DFT results

According to DFT (r2SCAN), ZnCuLa2O6 (space group R-3, No. 148) has an energy of formation of -2.36 eV per atom.
According to r²SCAN+U+rVV10, LiAgMn2Br6 (space group R3) has a calculated band gap of 3.33 eV.